{"formula": "quartz-type BPO4", "sg": "P3121", "xc": "HSE06", "calculated E_g^dir [eV]": 9.49}
{"formula": "NaO₆TmWZn", "sg": "P2₁, monoclinic", "xc": "r2SCANh", "volume [Å3/atom]": 11}